At the rev-vdW-DF2 level, Al(CH3)2 adsorbed on Al-terminated θ-CuAl2(001) precovered with 3.8 (Cp) per nm² (surface cell area 1.83 nm²) (remark: this method missed its lab check on clean surfaces; the surface itself rearranges; an adsorbed state may be short-lived; the search may have missed a lower arrangement of the layer; the clean surface's cell may differ in width) shows an adsorption energy penalty vs. the clean surface (positive = weaker binding) of 0.68 eV.